## A-type La2O3, point defect B_La
r2SCAN results
remark: this charge state isn't settled
nearest-neighbor B-O distance (charge state +3): 1.38 Å
off-center displacement of B (charge state +3): 1.20 Å
nearest-neighbor B-O distance (charge state +2): 1.38 Å
off-center displacement of B (charge state +2): 1.23 Å
nearest-neighbor B-O distance (charge state 0): 1.39 Å
off-center displacement of B (charge state 0): 1.34 Å